DFT results

Task: estimate the r2SCAN+rVV10 result for the band of the torsion of CH3 bonded to C (mixed with the Hf-N stretch of N bonded to two C and Hf; one mode per cell) at the reacting site before the step (O)2Hf(NEtMe)2* + H2O → (O)2Hf(NEtMe)(OH)* + HNEtMe (earlier: Hf(NEtMe)4 binds at O-H and loses NEtMe as HNEtMe, then the grafted group loses NEtMe as HNEtMe to another O-H) on amorphous SiO2 with 4.1 OH per nm² (1.5 nm² cell) (remark: not checked against measurements; one small patch, and a learned potential made the glass; less sure, as it couples to atoms that were held).
Answer: IR intensity per cell with the field normal to the surface 0.1 km/mol